Calculated properties

According to HSE06, monoclinic ordered In0.5Ga0.5AlO3 [C2/c] has a calculated energy gap of 3.56 eV.

According to HSE06, orthorhombic BaGd2S4 [Pnma] has a calculated energy gap of 2.67 eV.

According to HSE06, tetragonal La2O2Te [I4/mmm] has a calculated energy gap of 2.77 eV.

At the DD-r2SCANH with spin-orbit coupling level, MgCd2S3 [Cmc21] shows a calculated energy gap of 3.69 eV.

According to r2SCAN, tetragonal AgInSe2 has a calculated energy gap of 0.40 eV. When it is measured, the band gap is 1.24 eV (chalcopyrite).

At the r2SCAN level, spinel GeNi2O4 shows a calculated energy gap of 2.36 eV.

At the r2SCAN+rVV10 level, tetragonal BaCo2P2 [I4/mmm] shows a calculated energy gap of 0.00 eV.

At the HSE06 level, orthorhombic LiNdO6Ti2 [Pmc2_1] (remark: 4f levels left out) shows a calculated energy gap of 4.69 eV.

At the r2SCAN+rVV10 level, monoclinic Hg2Te5Tl5 [C2/m] shows a calculated energy gap of 0.00 eV.

At the DD-r2SCANH with spin-orbit coupling level, tetragonal Be3O4Zn [I-42m] shows a calculated energy gap of 8.08 eV.

According to HSE06, cubic Mg6O8Ti [Fm-3m] has a calculated energy gap of 5.47 eV.

At the r2SCAN level, Nd4Au2O9 [Pbcn] (no spin) (remark: 4f levels left out) shows a calculated energy gap of 2.46 eV.